δ2-MoN, uniaxial strain ε = +2.25% along [0001]; LDA (remark: doubtful); E_strained − E_unstrained: 10.85 meV atom⁻¹
GeSi7TaW3 [Cm], uniaxial strain ε = +3% along [010]; r2SCAN; E_strained − E_unstrained: 10.48 meV atom⁻¹; uniaxial stress σ (positive in tension): 8.379 GPa
CdZnSe2 [R3m], +4.5% biaxial strain in the (0001) plane, other dimensions held; PW91; E_strained − E_unstrained: 35.80 meV atom⁻¹; average of the two in-plane principal stresses (tension taken as positive): 4.290 GPa
MgPbS2 (magnesium lead sulfide) [Pmmn], uniaxial strain ε = -2% along [100]; MACE-MPA-0 (machine-learned potential); E_strained − E_unstrained: 2.342 meV atom⁻¹; uniaxial stress σ (positive in tension): -1.661 GPa
SnPtS4 (tin platinum sulfide), freestanding sheet, both in-plane lattice constants changed by +2%; PBE; E_strained − E_unstrained: 8.809 meV atom⁻¹; avg. in-plane σ2D (tension > 0): 1.828 N/m
ordered Hf0.25Ti0.75N [P4/mmm], biaxial ε∥ = +0.5%, (001) plane; SevenNet-0 (machine-learned potential); E_strained − E_unstrained: 1.098 meV atom⁻¹; average of the two in-plane principal stresses (tension taken as positive): 3.411 GPa
Cd4Hg2SeTe5 [P3m1], biaxial ε∥ = +2.4%, (0001) plane; Stillinger-Weber (force field); E_strained − E_unstrained: 9.176 meV atom⁻¹; average of the two in-plane principal stresses (tension taken as positive): 1.825 GPa
Bi3SbSeTe5 [Cm], +2% biaxial strain in the (100) plane, other dimensions held; PBE+D3(BJ); E_strained − E_unstrained: 7.288 meV atom⁻¹; average of the two in-plane principal stresses (tension taken as positive): 1.747 GPa